Calculations on an aluminum dopant on a silicon site (Al_Si) in orthorhombic NiSi (space group Pmmn, no. 59) (6.25% Al) with SCAN yield a DOS within ~0.4 eV of EF of 0.233 states/eV per atom.